First-principles data

## YNi4Ge2 (P42/mnm), (211) surface, no spin
r2SCAN results
surface energy: 1.6 J/m²

## Zr4Co3Ni (Im-3m), (110) surface
r2SCAN results
surface energy: 1.9 J/m²

## Co$_{16}$Si$_{15}$P (#225)
r2SCAN results
volume: 11 Å³ per atom

## Sr3Ge2B6O16 (P-1)
r2SCAN results
shear modulus: 51 GPa
Young's modulus: 129 GPa

## Ti$_{2}$SrO$_{5}$ (#59)
G0W0@r²SCAN (with r²SCAN's spin-orbit coupling added) results
computed least direct gap by G0W0 with spin-orbit coupling: 5.61 eV
computed excess of the least direct gap over the band gap by G0W0 with spin-orbit coupling: 0.00 eV

## Sr16Ru15O48 (P-1), (010) surface
r2SCAN results
surface energy: 1.2 J/m²

## Bi$_{3}$SeBr$_{7}$ (#156)
r²SCAN+rVV10 results
bulk modulus: 16 GPa

## Ag16Hg8Ge7IrO32 (P1)
r2SCAN results
formation energy: -0.7 eV per atom

## W$_{8}$RuSn$_{7}$O$_{32}$ (001) surface (#5)
r2SCAN results
remark: may be polar
surface energy: 1.4 J/m²

## Y31WAg32 (Im-3m)
r2SCAN results
bulk modulus: 74 GPa

## LuAg8Mg16Ga7Te32 (I-42m), (100) surface
r2SCAN results
surface energy: 0.9 J/m²

## CaLaMnNbO6 (Pc)
r2SCAN results
computed band gap: 1.7 eV

## Sn$_{2}$SiO$_{6}$ (#15)
r2SCAN results
bulk modulus: 43 GPa

## MoCu$_{16}$Ca$_{7}$S$_{16}$ (#12)
r2SCAN results
remark: the magnetic order is undecided
largest atomic moment: 2.70 μB
magnetisation: 0.07 T
lead of parallel spins over the best other order: 0.0 meV per magnetic atom

## Ga3AsTe2Se (Cm), neutral Se vacancy
r²SCAN+rVV10 results
change of the net moment by a vacancy: 0.00 μB

## BiTlO$_{3}$ (#33)
rev-vdW-DF2 results
formation energy: -1.0 eV per atom